First-principles data

With DFT-r2SCAN, we obtain for Cu2HgSiS4 [I-42m] a hole conductivity effective mass (directional harmonic mean) of 0.462 m₀, a Voigt–Reuss–Hill shear modulus of 30.47 GPa, a Hill-averaged Young's modulus of 81.19 GPa, an elastic modulus C11 of 109.3 GPa and an elastic modulus C12 of 70.99 GPa.
Calculations on a (001) film of ZrWSi (about 8 Å thick (on the ordered crystal's own axes), with Ta for the outermost Zr) with vdW-DF-cx yield an electron work function of 4.55 eV.
Calculations on T′-La2CuO4 with DFT-PBEsol (remark: doubtful: the average over energy may be far from the value at the Fermi level itself, and can even change the other way) yield an average DOS within approximately ±0.4 eV of the Fermi level of 0.264 states/eV per atom.
With DFT-PBEsol, we obtain for Cu2HgSiSe2Te2 [Fmm2] a Θ_D (elastic) of 216.2 K.
Calculations on a (101)-oriented surface of Zr2TiGa2 [P4/mbm] (film 8.3 angstroms in thickness) with DFT-HSE06 yield a calculated band gap E_g of 0.00 eV.
With PET-OMat-S (machine-learned potential), we obtain for a neutral Ta-on-Mo antisite (next to 2 Mo and 6 W) in TaW8Mo3 [C2/m] (36-atom cell, from the pure elements) a ΔE_f of -0.38 eV.
Calculations on cesium on the barium site in BaCrS2 [P4/nmm] (1/8 substitution) with DFT-PBEsol (remark: doubtful: the moment doesn't fit the electron count, so bands are partly filled on this k-mesh) yield a total spin magnetic moment of the cell of 0.555 μB and a largest local magnetic moment (spin contribution) of 3.044 μB.
Calculations on the (010) surface of Ti3C2N [Immm] (10.6 Å film) with DFT-r2SCAN yield a mean distance to the closest neighbouring atom of 2.079 angstrom, a vertical distance between the film's topmost and bottommost nuclei of 8.617 angstrom and a shortest interatomic distance of 1.999 angstrom.
With CAM-B3LYP, we obtain for cobalt on the zinc site in ZnAl2O4 spinel (1/4 substitution) a calculated largest energy gap near the Fermi level of 8.565 eV, a calculated energy gap between occupied and unoccupied states of 8.565 eV, a total spin magnetic moment of the cell of 3 μB and a largest local magnetic moment (spin contribution) of 2.682 μB.
Calculations on the (010) surface of Zr4BTe4 [C2/m] (3.7 Å film) with DFT-PBEsol yield a surface energy of 1.05 J m-2.
Calculations on Rb6TeSF2 [Fm-3m] with DFT-HSE06 yield a formation energy of -1.72 eV/atom.
With v2-sregTM, we obtain for a (100)-oriented surface of BaMgZnGa2 [I-4m2] (film 6.8 angstroms in thickness) an electron work function of 3.22 eV.